- MnRhAs (P-62m, hexagonal): DFT-r2SCAN (remark: metallic, and in good metals electrons carry most of the heat) electronic thermal conductivity at 300 K from the Wiedemann–Franz law (PBEsol) 4.6 W m-1 K-1, B/G 2.80, longitudinal sound velocity 5.02 km s⁻¹, transverse sound velocity 2.47 km s⁻¹, average acoustic velocity 2.77 km s⁻¹, θ_D 335 K, minimum lattice thermal conductivity 0.91 W m-1 K-1